rev-vdW-DF2 gives orthorhombic Pb2LaTaO6 (Pmm2, no. 25) a calculated density of 7.948 g/cm³, a mean NN distance of 2.097 Å, a length of lattice vector a of 3.991 Å, a unit cell dimension b of 8.016 Å, a c of 5.422 Å and a mean distance between the lanthanum site and the 5 closest atoms of 2.322 Å.
HSE06@PBE gives Ga2AlP2As (P3m1) (+1% uniaxial strain along [1-100]) a calculated energy gap of 2.11 eV.
r2SCAN+SOC predicts that orthorhombic Ga3AsSb2 (Imm2, no. 44) has a calculated lowest direct bandgap of 0.187 eV.
PET-OMat-S (machine-learned potential) gives tetragonal BaMnPb2 (I4/mmm, no. 139) a bulk elastic modulus of 25 GPa.
PBE+D3(BJ) gives rhombohedral PbSnP2 (R3m, no. 160) an orientationally averaged effective hole mass (harmonic average) of 0.408 m₀.
r2SCAN predicts that tetragonal PtPd3CuAl3 (P4mm, no. 99) (ε_biax = -3.6% in the (100) plane) has a c of 11.77 Å, a calculated density of 9.841 g/cm³, a mean NN distance of 2.602 Å, a min. Pt–1NN distance of 2.570 Å, a first-shell Pt bond distance (max.) of 3.239 Å and an ε_zz (z normal to the (100) plane) of 7.039 %.
r2SCAN predicts that orthorhombic InGaPAs (I2_12_12_1, no. 24) has a G_Hill of 40.45 GPa, a modulus of elasticity (Hill average) of 101.9 GPa, a VRH Poisson's ratio of 0.259, an empirically predicted hardness H_V of 6.109 GPa and a polycrystalline longitudinal sound velocity of 4.989 km/s.
SevenNet-0 (machine-learned potential) gives rhombohedral CdZnSn2O6 (R3, no. 146) (ε_biax = +1% in the (0001) plane) a volume per atom of 12.8 Å^3/atom.
rVV10 predicts that trigonal GeBiGa3Te7 (P3m1, no. 156) has a volume per atom of 30.1 Å^3/atom.
PBEsol predicts that Ti3IrSi4 (Pm) has a N(E) within ~0.2 eV of E_F of 0.554 states/eV per atom.
PBEsol gives tetragonal AuLi2AsTe4 (P-42m, no. 111) (ε_biax = -2.4% in the (110) plane) a volume per atom of 29.1 Å^3/atom.
PBEsol predicts that trigonal NiAgIn (P3m1, no. 156) (ε_[1-100] = +1%, uniaxial) has a length of lattice vector a of 4.454 Å, a c of 5.524 Å, a calculated density of 9.947 g/cm³, a mean NN distance of 2.673 Å, a min. Ni–1NN distance of 2.660 Å and a first-shell Ni bond distance (max.) of 3.292 Å.
rigid-ion Morse (force field) gives orthorhombic Ge3SiO8 (Immm, no. 71) an energy relative to the Cmmm ordering of 0.621 meV atom⁻¹.
PBE predicts that B2 PdIn has a C44 of 42.70 GPa, a VRH Poisson's ratio of 0.392, a polycrystalline longitudinal sound velocity of 3.814 km/s, a transverse sound velocity v_t of the polycrystalline aggregate of 1.605 km/s and a θ_D from elastic constants of 205.2 K.
LDA gives tetragonal InNaS (P4/mmm, no. 123) a N(E) within ~0.2 eV of E_F of 0.304 states/eV per atom, a ⟨v_F⟩ of 6.930 10⁵ m/s, a G_Hill of 17.12 GPa, a modulus of elasticity (Hill average) of 42.91 GPa, a C11 of 46.34 GPa and a C12 of 25.50 GPa.
PBE gives RuNiSi2 (Pmc21) (remark: doubtful: it includes the strain energy of another functional's geometry) a formation energy of -0.57 eV per atom.